First-principles data

DFT (PBEsol) run on LaNi2CuZn2 in Cmmm, no. 65 finished: theoretical density = 8.15 g/cm³, energy relative to the most stable decomposition products = 27 meV/atom, density of states at the Fermi energy = 0.55 per eV per atom
r2SCAN meta-GGA run on CdAs2 in C2221 finished: theoretical density = 5.16 g/cm³, energy relative to the most stable decomposition products = 39 meV/atom, atomisation energy per atom = 2.38 eV atom⁻¹ [measured: CdAs2 (tetragonal, I4122): density = 5.88 g/cm³]
r2SCAN+D4 run on GeSi2As in P-3m1, no. 164 finished: theoretical density = 3.82 g/cm³
r2SCAN+rVV10 run on YBi3Te6 in R-3m, no. 166 finished: theoretical density = 7.01 g/cm³, energy relative to the most stable decomposition products = 15 meV/atom, atomisation energy per atom = 3.31 eV atom⁻¹
r2SCAN+U+rVV10 run on KFeSiO4 in P2_1, no. 4 finished: theoretical density = 3.08 g/cm³, energy relative to the most stable decomposition products = 0 meV/atom
r2SCAN meta-GGA run on Ca2BeSi3 in P6/mmm, no. 191 finished: theoretical density = 2.45 g/cm³, energy relative to the most stable decomposition products = 7 meV/atom, atomisation energy per atom = 4.13 eV atom⁻¹, density of states at the Fermi energy = 0.29 per eV per atom
r2SCAN+rVV10 run on BaSbF5 in Pbcm, no. 57 finished: theoretical density = 4.95 g/cm³, energy relative to the most stable decomposition products = -67 meV/atom, atomisation energy per atom = 4.66 eV atom⁻¹
r2SCAN+rVV10 run on Tl2Pd3PtTe6 in P-3m1, no. 164 finished: theoretical density = 8.88 g/cm³, energy relative to the most stable decomposition products = -7 meV/atom, atomisation energy per atom = 3.69 eV atom⁻¹, density of states at the Fermi energy = 0.087 per eV per atom